Simulation summary

## lead orthogermanate (Pb2GeO4) (space group P4_2/mbc), (110) surface
r2SCAN+rVV10 results
ionization energy: 4.45 eV

## cesium holmium telluride CsHoTe2 (space group R-3m), (0001) surface
r2SCAN+rVV10 results
remark: 4f levels left out
ionization energy: 1.52 eV

## platinum chromium oxide PtCr2O8 (space group C2/m), (001) surface, spin polarization neglected
r2SCAN+rVV10 results
ionization energy: 8.06 eV

## SrCd3O4 (space group C2/m), (31-1) surface
r2SCAN results
ionization energy: 4.58 eV

## barium lanthanum silver sulfide Ba2LaAg5S6 (space group C2/m), (31-1) surface
r2SCAN+rVV10 results
ionization energy: 4.67 eV

## Ba2FN(10-14) surface (space group R-3m)
r2SCAN results
ionization energy: 2.18 eV

## strontium gallium oxide Sr2GaO4 (space group I4/mmm), (211) surface
r2SCAN results
ionization energy: 4.65 eV

## CuIn5S4Se4(001) surface (space group P-42m)
r2SCAN results
ionization energy: 6.32 eV

## calcium cadmium oxide Ca4CdO5 (space group I4/m), (001) surface
r2SCAN results
ionization energy: 4.40 eV

## cadmium chromate (CdCrO4) (space group I4_1/a), (001) surface, spin polarization neglected
r2SCAN results
ionization energy: 8.00 eV

## Ca3GeN3(3-2-12) surface (space group R-3)
r2SCAN results
ionization energy: 2.93 eV

## strontium orthoborate (Sr3(BO3)2) (space group R-3c), (0001) surface
r2SCAN results
ionization energy: 4.74 eV

## barium indium antimonide BaIn2Sb4 (space group Pnma), (001) surface
r2SCAN+rVV10 results
ionization energy: 3.38 eV

## tetragonal yttrium pyrogermanate(001) surface
r2SCAN results
ionization energy: 5.96 eV

## bismuth scandate (BiScO3) (space group C2/c), (111) surface
r2SCAN results
ionization energy: 5.51 eV

## sodium silver fluoride Na2AgF4 (space group P2_1/c), (10-2) surface
r2SCAN results
ionization energy: 6.25 eV